First-principles data

Task: estimate the r2SCAN+rVV10 result for polar orthorhombic (Pca21) Hf0.5Zr0.5O2 with Y on 3.12% of the cation sites, Ga on 3.12% of the cation sites and compensating vacancies on 1.56% of the O sites (stress-free, one quasi-random Hf15Zr15YGaO63 cell, single domain, axis 1 the long one and 3 along the polarization as counted from fluorite) (remark: not checked against measurements).
Answer: piezoelectric constant d33 -1.9 pm/V, piezoelectric constant d31 -1.8 pm/V, piezoelectric constant d32 -2.4 pm/V, piezoelectric constant d15 -1.8 pm/V, piezoelectric constant d24 9.6 pm/V and piezoelectric constant d33,f of a clamped film (along c) -3.21 pm/V